First-principles data

When the reaction O-[C3H9Si]* + MoO2Cl2 → O-MoO2Cl* + [C3H9Si]Cl at a full inhibitor layer of (diethylamino)trimethylsilane (bound by SiMe3(NEt2) + H* → SiC3H9* + C4H11N; 2.8 per nm²), less one molecule per cell, on amorphous SiO2 with 4.1 OH/nm² (in-plane cell area 1.45 nm², pressure of the gas 10 Pa) is calculated with transition-state theory on HSE06-D3(BJ)//r2SCAN+rVV10 (remark: not checked against measurements; one patch of a glass that a learned potential made; the slab has a lower form; with estimated vibrations), the log k (base 10, k in s⁻¹) for the surface reaction from the adsorbed state at 400 °C is 0.8.